Formula	Symmetry	Case	Functional	Result
MoOBr4	I4	Cl substituting for O, 1 in 5	PBEsol+DMFT	largest lasting moment of a d shell in the paramagnet 0.549 μB; largest instantaneous moment of a d shell 1.783 μB
Ag$_{5}$CuNi$_{8}$	Amm2, orthorhombic	-	PBEsol+DMFT	largest lasting moment of a d shell in the paramagnet 0.378 μB; largest instantaneous moment of a d shell 1.023 μB; mass enhancement of the quasiparticles 2.546
Rb2NiBr4Cl2	I4/mmm	-	PBEsol+DMFT	largest lasting moment of a d shell in the paramagnet 0.000 μB; largest instantaneous moment of a d shell 1.131 μB
Mo$_{2}$Y$_{2}$O$_{7}$ pyrochlore	-	-	PBEsol+DMFT	largest lasting moment of a d shell in the paramagnet 1.671 μB; largest instantaneous moment of a d shell 2.144 μB